Calculated properties

We ran DFT (PBEsol) on KCuVN₂ (No. 115) (under uniaxial strain of +1% in the [110] direction) and found that its N(E) within ~0.2 eV of E_F is 0.391 states/eV per atom, its spin polarization near E_F is 47.07 %, its maximum spin magnetic moment on a single atom is 0.868 μ_B, its strain energy E_s is 0.852 meV atom⁻¹ and its axial stress under uniaxial loading (tensile positive) is 2.112 GPa.

We ran DFT (PBEsol) on Ge₂BiSc₃Te₈ (No. 6) and found that its average volume per atom is 30.8 Å³ per atom.